Calculated properties

freestanding rutile-type TiO2 (P42/mnm) nanosheet with (001) faces and a thickness of 10 cation layers, 2×2 in-plane cell, uptake of 8 HF per face per 84 Å² | r2SCAN+rVV10 (remark: not checked against measurements; sensitive to the arrangement of H) | (d_7,8 − d_bulk)/d_bulk for cation planes numbered from the face with higher E_vac: 2.1 % | (d_8,9 − d_bulk)/d_bulk for cation planes numbered from the face with higher E_vac: -1.8 % | (d_9,10 − d_bulk)/d_bulk for cation planes numbered from the face with higher E_vac: 1.8 %